Calculated properties

Compound & Space group & System & Method & Remark & Result \\
\hline
methylated amorphous SiO2 as a model for SiOCH, with 2.8 Si–CH3 nm⁻² and 1.4 OH nm⁻² & - & reaction OH* + ethanedithiol → C2H5S2* + H2O (ethanedithiol = 1,2-ethanedithiol), 1.45 nm² cell & ωB97M-V//r2SCAN+rVV10 with a CCSD(T) cluster correction & r2SCAN+rVV10 missed its lab check on barriers; a lower path may exist; one patch of a glass that a learned potential made; the slab may have a lower form & TS energy relative to separated reactants 1.21 eV \\
the aqueous cleavage of the Zr-O bond of Zr(OH)3-OSi(OH)3 (a cluster model of a silicate of Zr) by HF2⁻ & - & 3 further explicit waters, etchant at 1 mol/L, a path on which the metal first binds the new group & ωB97M-V/C-PCM//B3LYP-D4 & this method missed its lab check; the metal has fewer neighbors than in many solids, so may react far more easily than its film; the metal may hold too few waters; ωB97M-V's barriers on metals are below measured ones; forms with a further bridge, which can be much lower, were left out & largest free energy barrier at 25 °C measured from the reactants or any preceding minimum 64.2 kJ mol⁻¹; lg(k/s⁻¹) per bond from Eyring theory at 25 °C and c(etchant) = 1 mol/L 1.5 \\
H interstitial in 4:1:1 (In:Ga:Zn) amorphous In-Ga-Zn oxide & - & mean over samples & DD-PBE0 & a learned potential made the glass; not checked against measurements & charge transition level ε(+1/-1) below the CBM using the lowest-energy site of each charge state (-1 state restricted to the hydride) -0.77 eV \\
tetragonal CuAl2 & I4/mcm & Ga on the Al site (Ga_Al) & RPBE on r2SCAN geometries & not checked against measurements & E_sol(Ga), μ_Ga = E_bulk(Ga), μ_Al = E_bulk(Al) 0.17 eV \\
amorphous InGaZnO4 with a low mass density of 4.75 g cm⁻³ & - & In atom (neighbours O at 2.04, 2.16 and 2.16 Å; nearest metal Zn at 2.96 Å; 1.96 Å from the defect) with the most spin in its sphere at an O vacancy (charge +1; the missing O was bonded to 2 In and 1 Zn; nearest metals In at 2.0 Å, In at 2.5 Å, Zn at 2.7 Å, Ga at 3.3 Å and In at 3.6 Å) & LAK on r2SCAN geometries & not checked against measurements; a learned potential made the glass; the isotropic part lacks core polarization; this form is never the stable one in HSE06 & isotropic hyperfine parameter a for In-115 4762 MHz; smallest-magnitude principal value of the ¹¹⁵In hyperfine tensor 4661 MHz; ¹¹⁵In hyperfine coupling tensor principal component (intermediate in magnitude) 4667 MHz; largest-magnitude principal value of the ¹¹⁵In hyperfine tensor 4959 MHz \\
hydroxylated m-HfO2(-111) with terminal and bridging OH coverages of 2.3 and 2.3 nm⁻² & - & surface Hf atom (bonded to 6 O, and to Br of the adsorbate; 1.5 Å below the adsorbate-free surface's top heavy atom) beside the adsorbed product of the step O-HfBr3* + H2O → O-HfBr2(OH)* + HBr (earlier: HfBr4 binds at O-H and loses Br as HBr), coverage 0.76 per nm² & PBEsol ΔSCF on r2SCAN+rVV10 geometries & its lab check passed, but had no case like this; its calibration, in a metal, may not carry over; the product may have lower forms; less sure for a transition metal in a compound & Hf 4f7/2 XPS binding energy referred to the vacuum level of the surface before adsorption and calibrated to a single measured peak 21.44 eV \\
hydrogenated amorphous silicon carbon nitride (SiCN:H) with 39 at.% H (model composition Si36N22C28H54) & - & reaction Si-CH3 + NH3 → Si-NH2 + CH4 of one molecule with one Si-CH3 bond, at one 1.87 Å bond picked for a low transition state, with the attacked Si bonded to 2 N and 2 C, and the leaving C to 3 H and 1 Si at angles of 109°, 110° and 114° to the bond & PBE0-D3(BJ) on r2SCAN+rVV10 geometries & not checked against measurements; the glass is a bond-switching model & energy of the pre-reaction complex relative to the gas-phase molecule and the bare glass -0.31 eV \\
amorphous ZrO2 between TiN(001) electrodes with 5.2 more O per nm² & - & O atom (bonded to 4 Zr at 2.06 to 2.53 Å; 4.1 Å into the amorphous ZrO2 from the electrode's outer plane) in a stack & PBEsol ΔSCF on r2SCAN geometries & atoms' shifts narrowly missed their lab check; one small model of the interface; the oxide's binding energies are probably too high & EB(O 1s) relative to EF, calibrated to one measured peak 530.34 eV \\
short-circuited capacitor of tetragonal P4mm KNbO3(001) with Ru-terminated RuAl(001) electrodes & - & 17 cation planes thick, ending in NbO2, CsCl-type RuAl strained to fit the film, abrupt single-domain model & TASK on r2SCAN+rVV10 geometries & not checked against measurements; the electrode is strained by up to 5.8%; sensitive to the k-mesh; carriers spilled into the film in r2SCAN+rVV10, so barriers and fields reflect a pinned band edge, not the interface & normal component of the electric field within the film (negative if directed against the polarisation) -3.2 MV/cm \\
CuAu-ordered GaAlAs2 & - & Mg on the Ga site (Mg_Ga), an ordered alloy, in the growth that favours it most, with chemical potentials relative to the elements of -1.28 eV for Mg and -0.85 eV for Ga & r2SCAN with HSE06 band edges + a hydrogenic model with r2SCAN's band mass & not checked against measurements & formation energy in the 0 charge state with the Fermi level at the valence band maximum 1.19 eV \\
the gas-phase dissociative ionization e⁻ + ZrF2(NMe2) → ZrF(NMe2) + F⁺ + 2 e⁻ & - & - & B2GP-PLYP-D3(BJ)//ωB97X-D3(BJ) & not checked against measurements; a ground state's spin is unsure & thermochemical reaction threshold ΔE(0 K) 24.41 eV \\
tetragonal Ru2Al3 & I4/mmm & r2SCAN structure & HSE06 + Boltzmann transport with a constant mean free path & the same calculation in r2SCAN missed its lab check; so anisotropic that a polycrystal's value can lie far from the mean & low-field ordinary Hall constant at 295 K for a field applied along the a direction (positive if hole-like) 2.79 ×10⁻¹⁰ m³/C; ordinary weak-field Hall coefficient at 295 K with the field along the c axis (negative for electron-like carriers) 3.90 ×10⁻¹⁰ m³/C; orientationally averaged weak-field ordinary Hall coefficient at 295 K 3.16 ×10⁻¹⁰ m³/C \\
clean Si(001)-(2×1) with a subsurface P atom under the reaction site & - & reaction SiH4(g) → SiH3* + H* (dissociative adsorption) at the two atoms of one dimer (bare Si and bare Si), 2.36 nm² cell & HSE06-D3(BJ)//r2SCAN+rVV10 & not checked against measurements; its electronic state is in doubt & E_ads of the unreacted molecule (negative = bound) -0.50 eV; energy change on going from the separated reactants to the product -2.43 eV \\
additional H atom in a-WSi2 & - & in one cell, at the most stable site, with nearby atoms W 1.74, Si 2.11, Si 2.39 Å away, without zero-point energy & PBEsol on rescaled r2SCAN geometries & not checked against measurements; a learned potential made the glass & incorporation energy per atom at the most stable site (H2 gas reference) -0.13 eV \\
bare (100) face of TiN & - & bis(ethylcyclopentadienyl)ruthenium adsorbed on a full inhibitor layer of pyrrole (bound by pyrrole → C4H4N* + ½ H2; 3.9 per nm²), less one molecule per cell,, 1.78 nm² cell & transition-state theory on r2SCAN+rVV10 & not checked against measurements; the adsorbed precursor has a lower state, perhaps behind a barrier; the inhibitors move aside, over an unknown barrier; with estimated vibrations & Arrhenius activation energy of molecular desorption at 250 °C 1.02 eV; log10 of the frequency factor for molecular desorption in s⁻¹ at 250 °C 18.2; common logarithm of k_des in s⁻¹ for the molecularly adsorbed species leaving intact at 150 °C 6.1; common logarithm of k_des in s⁻¹ for the molecularly adsorbed species leaving intact at 250 °C 8.4; common logarithm of k_des in s⁻¹ for the molecularly adsorbed species leaving intact at 350 °C 10.0 \\
the gas-phase reaction NH3 + Si(O)(OSiH3)2 → Si(OH)(NH2)(OSiH3)2 & - & second reactant: a molecular model of a silanone, which is an Si=O; surface modeled: silica & ωB97X-D3(BJ) & - & H···N distance for the cleaved bond in the product 2.94 angstrom; Mayer bond order of the broken H-N bond in the product 0.00; r(H–O) for the bond formed in the product 0.96 angstrom; Mayer bond order (MBO) of the newly formed H–O bond in the product 0.93; r(Si–N) for the bond formed in the product 1.70 angstrom; Mayer bond order (MBO) of the newly formed Si–N bond in the product 1.29 \\
amorphous ternary oxide containing gallium and zinc in a mole ratio of 1 to 2 & - & Ga atom (bonded to 4 O; 3.58 Å from the defect) at interstitial H (charge -1; as H on metal; nearest metals Zn at 1.6 Å, Zn at 1.6 Å, Zn at 2.6 Å, Zn at 2.8 Å and Zn at 3.5 Å) & r2SCAN meta-GGA & such values missed their lab check; a learned potential made the glass; usually not the lowest form at this charge; includes a lasting rearrangement of the glass & ⁷¹Ga quadrupolar coupling constant C_Q 15.9 MHz; quadrupole asymmetry parameter η 0.87 \\
cluster of 6 Ti atoms on adsorbate-free Si(100) in the p(2×2) buckled-dimer reconstruction & - & - & r2SCAN+rVV10 & this method missed its lab check; reactions weren't searched for, so a lower one may exist & energy of a surface-bond-breaking form relative to the ground-state intact form -0.40 eV \\
(100) face of bare copper & - & ordered monolayer of the thiol C6H6S (R-SH → RS* + ½ H2, R = phenyl), 4.51 molecules per nm², 2 per cell & optB88-vdW on rev-vdW-DF2 geometries & this kind of calculation missed its lab check; without the metal adatoms that real thiolates bind; such changes were mostly too negative; noisy by about 0.05 eV & overlayer-induced change in work function ΔW -1.48 eV \\
amorphous oxide with a metal composition of In:Ga:Zn = 2:2:1 & - & O atom (of a hydroxyl; neighbours In at 2.15 Å (which has 5 O), In at 2.22 Å (7 O); H at 0.980 Å; 0.98 Å from the defect) at interstitial H (charge -1; as a hydroxyl; nearest metals Zn at 2.4 Å, In at 2.7 Å, In at 2.8 Å, Ga at 2.9 Å and In at 3.1 Å) & HSE06 on r2SCAN geometries & such values missed their lab check; a learned potential made the glass; metals trap two of the electrons, and in HSE06 such forms are almost never as stable as charge +1; the sign means little, as η is near 1 & ¹⁷O quadrupolar coupling constant C_Q -5.22 MHz; quadrupole asymmetry parameter η 0.93 \\
amorphous SiO2 with one OH group to six Si (modelled as Si36O75H6) & - & one Kr atom, at one cell's lowest site, centred 3.48 Å from the nearest atom of the undisturbed glass, closest contact Kr to O 3.50 Å, at rest & r2SCAN+rVV10 & the glass is a bond-switching model & guest harm. vib. freq. (highest, glass fixed) 50 cm-1; 2nd highest harmonic frequency of the guest (host atoms fixed) 30 cm-1; 3rd highest harmonic frequency from the guest-only partial Hessian 20 cm-1 \\
4H-SiC & - & Cl-vacancy pair (Cl_C–V_Si), 4H polytype, charge 0, spin 1/2, on the hexagonal site of C and the quasi-cubic site of Si, about C1 symmetry, nucleus: Cl with 3 Si at 2.26 to 2.28 Å, part of the defect, 3.02 Å from the atom with the most spin & HSE06 hybrid DFT & the isotropic part lacks core polarization; in a test radical the isotropic part was over 25% off the all-electron value & ³⁵Cl isotropic hyperfine coupling constant -4.64 MHz; A_aniso(³⁵Cl) (A∥ = A_iso + 2A_aniso) 0.78 MHz \\
cubic Mo & Im-3m & H atoms dispersed at random in the lattice interstices, 3.0 per 100 lattice sites & DFT (PBEsol) & - & density 10.4 g/cm³; volume change relative to the perfect crystal with the same number of lattice sites (uncertainty at least 0.5 percentage points) 0.6 % \\
bixbyite In2O3 & - & P on the O site (P_O), charge +1, P relaxed off the site, no free-carrier scattering, 1e20 defects/cm³ & r2SCAN + T-matrix and Boltzmann transport & this method missed its lab check on dopants that give free carriers; the defect's scattering is probably a little low & 200 K lattice thermal conductivity 15.3 W m⁻¹ K⁻¹; 400 K lattice thermal conductivity 7.88 W m⁻¹ K⁻¹; 600 K lattice thermal conductivity 5.55 W m⁻¹ K⁻¹ \\
splitting of chemisorbed HCN into adsorbed CN and a hydrogen adatom on Si-terminated WSi2(112) with the tetragonal structure & - & - & harmonic transition-state theory on optB88-vdW//rev-vdW-DF2 & the same calculation in rev-vdW-DF2 missed its lab check on barriers; the surface itself rearranges & decadic logarithm of the forward rate coefficient in s⁻¹ at 200 °C 1.0; decadic logarithm of the forward rate coefficient in s⁻¹ at 300 °C 3.2; decadic logarithm of the forward rate coefficient in s⁻¹ at 400 °C 4.8 \\
dissociative attachment process e + SiF2BrI → F + SiFBrI⁻ in the gas phase & - & - & ωB97M-V//ωB97X-D3(BJ) & not checked against measurements & thermochemical reaction threshold ΔE(0 K) 3.39 eV \\
amorphous In-Ga-Zn oxide (In:Ga:Zn = 5:1:6) & - & Zn atom (bonded to 4 O; to 5 O without the defect; 2.93 Å from the defect) at an O vacancy (charge 0; the missing O was bonded to 1 In and 3 Zn; nearest metals In at 1.5 Å, Zn at 1.5 Å, Zn at 2.4 Å, Zn at 2.9 Å and In at 3.5 Å) & LAK on r2SCAN geometries & such values missed their lab check; a learned potential made the glass; it may ionize in a larger cell & C_Q (e²qQ/h) of ⁶⁷Zn -32.3 MHz \\
the bcc Mo(110) / Y-terminated C15 Al2Y(111) junction & - & listed from the bottom up, matched at 23:6 surface cells, strained by up to 1.5%, each crystal's close-packed rows turned from the last one's by 9° & PBEsol + Landauer transport & the same calculation in r2SCAN missed its lab check on sharp joins of pure metals; an idealized interface & resistance-area product 2.10 fΩ m²; mean probability of electron backscattering into the lower Mo for incidence from that side 77.3 %; R̄ (incident from the upper Al2Y) 37.1 %; area-normalized Landauer conductance 0.2720 ×10¹⁵ S/m² \\
an SnS-type monolayer of GeSe & - & at +4% strain along the armchair axis with the other axis held, relaxed from a polar start & r2SCAN+rVV10 & not checked against measurements & σ_2D along the armchair direction (tensile > 0) 0.59 N/m; 2D normal stress along the zigzag axis (tension positive, compression negative) 0.73 N/m \\
outward O diffusion at Ir(111) & - & the most weakly bound atom of an adsorbed layer of 10.3 O atoms/nm² (6 per cell), with the others left on the surface, from its most stable site 2.15 to 4.3 Å deep to that up to 2.15 Å deep & r2SCAN+rVV10 on rescaled rev-vdW-DF2 geometries & not checked against measurements & zero-point-exclusive overall barrier height 2.22 eV \\
amorphous ternary oxide containing indium and zinc in a mole ratio of 1 to 2 & - & O atom (bonded to 1 In and 3 Zn at 1.88 to 2.08 Å), defect-free, quenched sample 2 & HSE06 on r2SCAN geometries & such values missed their lab check; a learned potential made the glass & ¹⁷O quadrupolar coupling constant C_Q -3.49 MHz \\
threefold-coordinated N with a dangling bond (bonded to three Ga) near the HfO2/GaN(0001) interface & - & 1.1 Å into the GaN from interface 2, the N face, (000-1), of GaN against HfO2, total charge 0, reaction: N• + H2 → N-H + H & HSE06 + transition-state theory with a kT/h prefactor & one path at one site in one model; the released atom ends up bonded, not free; may include a change elsewhere in the stack; not checked against measurements & zero-point-corrected log10 of the reverse reaction rate in s⁻¹ at 125 °C -3.3; zero-point-corrected log10 of the reverse reaction rate in s⁻¹ at 400 °C 3.5 \\